amorphous InGaZnO4 of low density (5.24 g/cm³), O atom (bonded to 1 In, 1 Ga and 1 Zn; 3.42 Å from the defect) at interstitial H (charge -1; as a hydroxyl; nearest metals Ga at 2.5 Å, Ga at 2.7 Å, In at 2.7 Å, Ga at 3.3 Å and Zn at 3.3 Å); r2SCAN meta-GGA (remark: such values missed their lab check; a learned potential made the glass; metals trap two of the electrons, and in HSE06 such forms are almost never as stable as charge +1; includes a lasting rearrangement of the glass); NQCC C_Q for ¹⁷O: 6.87 MHz; quadrupolar asymmetry parameter ηQ: 0.57
amorphous In-Ga-Zn oxide (In:Ga:Zn = 4:1:1), O atom (bonded to 3 In; 3.82 Å from the defect) at interstitial H (charge -1; as a hydroxyl; nearest metals In at 2.4 Å, In at 2.4 Å, In at 2.5 Å, In at 2.9 Å and Ga at 3.0 Å); LAK on r2SCAN geometries (remark: such values missed their lab check; a learned potential made the glass; metals trap two of the electrons, and in HSE06 such forms are almost never as stable as charge +1; includes a lasting rearrangement of the glass); NQCC C_Q for ¹⁷O: 4.37 MHz
amorphous ternary oxide containing indium and zinc in a mole ratio of 5 to 1, O atom (bonded to 3 In and 1 Zn; 2.82 Å from the defect) at an O vacancy holding one H (charge +1; as H on metal; the missing O was bonded to 3 In; nearest metals In at 2.1 Å, In at 2.3 Å, In at 2.5 Å, In at 3.1 Å and In at 3.2 Å); r2SCAN meta-GGA (remark: such values missed their lab check; a learned potential made the glass; the sign means little, as η is near 1); NQCC C_Q for ¹⁷O: -2.33 MHz; quadrupolar asymmetry parameter ηQ: 0.93
amorphous InGaZnO_x (In/Ga/Zn molar ratio 4/2/3), O atom (bonded to 2 In and 1 Zn; to 2 In and 2 Zn without the defect; 1.64 Å from the defect) at interstitial H (charge -1; as a hydroxyl; nearest metals In at 2.6 Å, In at 2.8 Å, Zn at 2.8 Å, In at 2.9 Å and Zn at 3.0 Å); HSE06 on r2SCAN geometries (remark: such values missed their lab check; a learned potential made the glass; it may ionize in a larger cell; metals trap two of the electrons, and in HSE06 such forms are almost never as stable as charge +1); NQCC C_Q for ¹⁷O: -3.53 MHz
amorphous ternary oxide containing indium and gallium in a mole ratio of 3 to 1, O atom (bonded to 2 In and 1 Ga at 1.83 to 2.16 Å) (the higher in coupling of 2 such), pristine, quenched model 4; r2SCAN meta-GGA (remark: such values missed their lab check; a learned potential made the glass); NQCC C_Q for ¹⁷O: 5.61 MHz; quadrupolar asymmetry parameter ηQ: 0.64
amorphous InGaZnO_x (In/Ga/Zn molar ratio 2/2/1), O atom (bonded to 1 In, 1 Ga and 2 Zn; 3.24 Å from the defect) at interstitial H (charge -1; as a hydroxyl; nearest metals Zn at 2.5 Å, Ga at 2.5 Å, In at 2.7 Å, Ga at 2.8 Å and Ga at 2.8 Å); r2SCAN meta-GGA (remark: such values missed their lab check; a learned potential made the glass; metals trap two of the electrons, and in HSE06 such forms are almost never as stable as charge +1); NQCC C_Q for ¹⁷O: -1.95 MHz; quadrupolar asymmetry parameter ηQ: 0.88
amorphous In-Ga-Zn oxide (In:Ga:Zn = 1:3:2), O atom (bonded to 1 In and 3 Zn at 1.95 to 2.06 Å), defect-free, quenched sample 1; r2SCAN with semicore states (remark: such values missed their lab check; a learned potential made the glass); NQCC C_Q for ¹⁷O: -2.98 MHz
amorphous ternary oxide containing gallium and zinc in a mole ratio of 5 to 1, O atom (bonded to 3 Ga; 3.89 Å from the defect) at interstitial H (charge +1; as a hydroxyl; nearest metals Ga at 2.3 Å, Ga at 2.4 Å, Zn at 2.4 Å, Ga at 2.7 Å and Ga at 2.8 Å); LAK on r2SCAN geometries (remark: such values missed their lab check; a learned potential made the glass); NQCC C_Q for ¹⁷O: 5.67 MHz
amorphous InGaZnO_x (In/Ga/Zn molar ratio 1/2/1), O atom (bonded to 2 In, 1 Ga and 1 Zn; 3.28 Å from the defect) at an O vacancy (charge 0; the missing O was bonded to 1 In and 2 Ga; nearest metals Ga at 1.4 Å, In at 1.7 Å, Ga at 2.9 Å, Zn at 3.3 Å and Ga at 3.4 Å); LAK on r2SCAN geometries (remark: such values missed their lab check; a learned potential made the glass); NQCC C_Q for ¹⁷O: -2.17 MHz
amorphous ternary oxide containing indium and gallium in a mole ratio of 1 to 1, O atom (bonded to 1 In and 2 Ga; 3.01 Å from the defect) at interstitial H (charge +1; as a hydroxyl; nearest metals In at 2.7 Å, In at 2.7 Å, In at 2.7 Å, Ga at 3.0 Å and In at 3.3 Å); LAK on r2SCAN geometries (remark: such values missed their lab check; a learned potential made the glass); NQCC C_Q for ¹⁷O: 4.24 MHz
amorphous InGaZnO_x (In/Ga/Zn molar ratio 2/1/2), O atom (bonded to 2 In, 1 Ga and 1 Zn at 1.92 to 2.23 Å), pristine, quenched model 3; r2SCAN meta-GGA (remark: such values missed their lab check; a learned potential made the glass; the sign means little, as η is near 1); NQCC C_Q for ¹⁷O: -1.86 MHz; quadrupolar asymmetry parameter ηQ: 0.98
amorphous InGaZnO_x (In/Ga/Zn molar ratio 3/1/1), O atom (bonded to 2 In and 1 Ga; 3.46 Å from the defect) at an O vacancy (charge 0; the missing O was bonded to 3 In; nearest metals In at 1.9 Å, In at 1.9 Å, In at 2.0 Å, Ga at 3.5 Å and In at 3.8 Å); HSE06 on r2SCAN geometries (remark: such values missed their lab check; a learned potential made the glass); NQCC C_Q for ¹⁷O: 4.18 MHz